## Sr₅Pb₃F (Fmmm), substitutional antimony impurity at the lead site (9-fold site), 1 of 12 replaced
r2SCAN meta-GGA results
D(E) averaged from about 0.4 eV below to about 0.4 eV above E_F: 0.506 states/eV per atom

## Ti₃TaGa₂C₂ (P3m1)
vdW-DF3-opt2 results
D(E) averaged from about 0.4 eV below to about 0.4 eV above E_F: 0.367 states/eV per atom

## ZnAs₂ (P4₃2₁2), (0 0 1) face, 9.7 Å thick
PBEsol+U results
conduction band minimum below the vacuum level: 3.65 eV

## Pd₂GeO₆, substitutional arsenic impurity at the oxygen site (next to 2 Ge and 1 Pd) in a sheet, 1 of 30 replaced
r2SCAN meta-GGA results
remark: doubtful
conduction band minimum below the vacuum level: 6.39 eV

## Ag2SiS3 (Cmc21), (100) surface, 5.7 Å film
DFT-LDA results
remark: doubtful: it includes the strain energy of another functional's geometry
γ_surf: 0.29 J m⁻²

## Ga₇AlSe₆S₂ (P3m1), neutral selenium vacancy defect (site 6 of 6), 48-atom cell, chemical potentials of the pure elements
HSE06+D3(BJ) results
remark: doubtful: it includes the strain energy of another functional's geometry
energy of formation: 3.32 eV

## Mg₅Rh₆Te (Cmmm)
GGA-PBEsol results
D(E) averaged from about 0.4 eV below to about 0.4 eV above E_F: 0.294 states/eV per atom
isotropic shear modulus μ (Hill approximation): 80.38 GPa
isotropic Young's modulus in the Voigt–Reuss–Hill (VRH) scheme: 202.4 GPa
Poisson's ratio ν_H in the Hill approximation: 0.259
longitudinal sound velocity v_l (polycrystalline): 5.537 km s⁻¹
shear sound speed (polycrystalline): 3.156 km s⁻¹

## Sb2Se2Te (R3m), Re substituting for Sb (next to 6 Se), 1 in 14
r²SCAN+rVV10 results
unit-cell edge length a: 4.100 Å
c-axis length: 29.30 Å
⟨d⟩ from the doped site to its 6 NNs: 2.565 Å
lattice volume change on a per-atom basis: -1.752 %

## orthorhombic perovskite SrZrO₃ (Pnma), substitutional bismuth impurity at the zirconium site, 1 of 8 replaced
r²SCAN+D3(BJ) results
substitution energy: 8.72 eV

## MgCu₂SiS₂TeSe (Cm)
optPBE-vdW results
formation energy per atom: -0.59 eV atom⁻¹

## Nb₅Au₂ (I4/mmm), neutral gold-on-niobium antisite defect (next to 14 Nb), supercell of 35 atoms
HSE06 hybrid DFT results
D(E) averaged from about 0.4 eV below to about 0.4 eV above E_F: 0.631 states/eV per atom

## Hg5SeTe4 (Cm), Au substituting for Hg (site 5 of 5), 1 in 15
AM05 results
remark: doubtful: it includes the strain energy of another functional's geometry
substitution energy: 0.53 eV

## L12 UIr₃, (1 1 1) face, 6.9 Å thick
HSEsol results
computed energy band gap: 0.00 eV
expt.: bulk UIr3 (AuCu3 type, Pm-3m): band gap 0 eV (a metal, no gap)

## PtPd₃Ni₄ (C2/m)
BEEF-vdW results
remark: doubtful: the average over energy may be far from the value at the Fermi level itself, and can even change the other way
spin polarisation in the vicinity of the Fermi level: -57.03 %

## Ti₁₀Sn₇ (P3̄1m), substitutional molybdenum impurity at the titanium site (14-fold site), 1 of 20 replaced
r²SCAN+SOC results
substitution energy: 0.75 eV

## LaYRu₂Pb₂Si₂ (P1̄)
PET-OMat-S (machine-learned potential) results
formation energy per atom: -0.60 eV atom⁻¹